Q: What does r2SCAN give for a beryllium–oxygen divacancy (Vac_Be–Vac_O) in wurtzite beryllium oxide (P6₃mc) (charge 0, atom: Be with 3 O at 1.54 to 1.56 Å, 2.0 Å from the defect)?
A: The ground-state Bader charge of Be is 1.71 e and the change in Be Bader charge relative to the perfect crystal is -0.01 e.